Simulation summary

Si(100)-(2×1):H, one H per surface dimer atom, reaction Si-H* + SiH2I2 → Si-SiH2I* + HI (ligand exchange on a hydrogen-ended surface), 1.18 nm² surface cell; ωB97M-V//r2SCAN+rVV10 with a CCSD(T) cluster correction (remark: not checked against measurements); binding energy before reaction (negative if bound) -0.49 eV; reaction energy from separated reactants to separated products 0.32 eV; pre-desorption reaction energy, from separated reactants to adsorbed products 0.12 eV; desorption energy E_des (gaseous product) 0.20 eV
α-cristobalite SiO2(101) with 4.9 single silanols per nm², reaction O-HfCl3* + H → O-HfCl2* + HCl (ligand's removal by a hydrogen atom; following O-H* + HfCl4 → O-HfCl3* + HCl; the grafted Hf is bonded to one O and one OH of the surface), 1.63 nm² cell; rev-vdW-DF2//r2SCAN+rVV10 (remark: not checked against measurements); binding energy before reaction (negative if bound) -0.01 eV; reaction energy from separated reactants to separated products 0.71 eV; reaction energy from separated reactants to separated products, best site found 0.60 eV; pre-desorption reaction energy, from separated reactants to adsorbed products 0.14 eV; desorption energy E_des (gaseous product) 0.57 eV